Computed values

Pt2NiCd (space group C2/m); PET-OMat-S (machine-learned potential); wavenumber of the lowest-lying optical phonon at the Brillouin zone centre (negative if imaginary): 86.30 1/cm
Zn₅S₃SeTe (space group #44); GGA-PBEsol; wavenumber of the lowest-lying optical phonon at the Brillouin zone centre (negative if imaginary): 42.71 1/cm
PdAg₂ZnAl₄ (space group #38); PET-OMAD-S (machine-learned potential); wavenumber of the lowest-lying optical phonon at the Brillouin zone centre (negative if imaginary): 27.84 1/cm
CoNi₄Al₅ (space group #83); EAM (force field); wavenumber of the lowest-lying optical phonon at the Brillouin zone centre (negative if imaginary): 131.0 1/cm
MnNiAlSi (space group #216); MACE-MPA-0 (machine-learned potential); wavenumber of the lowest-lying optical phonon at the Brillouin zone centre (negative if imaginary): 194.7 1/cm
Bi₃SbSeTe₅ (space group #6); PET-OMat-S+D3(BJ) (machine-learned potential); wavenumber of the lowest-lying optical phonon at the Brillouin zone centre (negative if imaginary): 36.16 1/cm
PdNi₃ (space group #47); GGA-PBEsol; wavenumber of the lowest-lying optical phonon at the Brillouin zone centre (negative if imaginary): 125.7 1/cm
CoCuAl₂ (space group #123); MACE-MPA-0 (machine-learned potential); wavenumber of the lowest-lying optical phonon at the Brillouin zone centre (negative if imaginary): 132.1 1/cm
Sb₂SSeTe (space group #160); PET-MAD-S 1.6+D3(BJ) (machine-learned potential); wavenumber of the lowest-lying optical phonon at the Brillouin zone centre (negative if imaginary): 59.07 1/cm
Al₂NP (space group #166); MACE-MPA-0 (machine-learned potential); wavenumber of the lowest-lying optical phonon at the Brillouin zone centre (negative if imaginary): 164.1 1/cm
Cd₅SSe₄ (space group #160); GGA-PBE; wavenumber of the lowest-lying optical phonon at the Brillouin zone centre (negative if imaginary): 24.63 1/cm
Ti₂SiGe (space group #12); GGA-PBEsol; wavenumber of the lowest-lying optical phonon at the Brillouin zone centre (negative if imaginary): 100.0 1/cm